Simulation summary

Meep, on r2SCAN gives hexagonal Co2Fe4TeSe5 (No. 187) a wire-grid extinction ratio at 193 nm of 24.6 dB and a wire-grid transmittance at 193 nm of 28 %.
DFT (r2SCAN) gives tetragonal CaPd4As2 (No. 136) a formation energy of -0.71 eV/atom.
Boltzmann equation in r2SCAN, with Pt's mass set to 103 predicts that post-perovskite CaPtO3 (temperature: 300, mass of: Pt, mass: 103.0) has a mean lattice thermal conductivity at 300 K by the Boltzmann equation in r2SCAN, with one element's mass changed of 26.77 W/(m K), a lattice thermal conductivity in its best direction at 300 K by the Boltzmann equation in r2SCAN, with one element's mass changed of 45.03 W/(m K), a lattice thermal conductivity in its worst direction at 300 K by the Boltzmann equation in r2SCAN, with one element's mass changed of 13.21 W/(m K), a ratio of the best direction's lattice thermal conductivity to the worst's at 300 K by the Boltzmann equation in r2SCAN, with one element's mass changed of 3.41, a mean lattice thermal conductivity with one isotope of each element at 300 K by the Boltzmann equation in r2SCAN, with one element's mass changed of 27.24 W/(m K) and a mean width of the phonons, as a share of their frequency, at 300 K by the Boltzmann equation in r2SCAN, with one element's mass changed of 0.68 %.
Meep, on r2SCAN gives Ta5Sn2Ge (Cmcm) a contrast of the mask's dense lines of 95.2 % and a mask's difference in best focus between two pitches of 5.7 nm.